Computed values

1. a-SiO2 (4.1 OH/nm²), adsorbed product of the step O-H* + SiMe3(OEt) → O-SiMe2(OEt)* + CH4, coverage 0.69 per nm²: r²SCAN on r²SCAN+rVV10 geometries (remark: one small patch, and a learned potential made the glass; the surface is metastable, as it has a lower form; the product may have lower forms) adsorption-induced vacuum level shift ΔE_vac (relative to the surface without adsorbate) -0.18 eV